{"formula": "ordered Mg0.25Zn0.75S0.5Se0.5", "sg": "Fmm2", "xc": "PBE+D3(BJ)", "energy of mixing from Zn2SSe and Mg2SSe in the P-4m2 structure [meV/atom]": 11.78}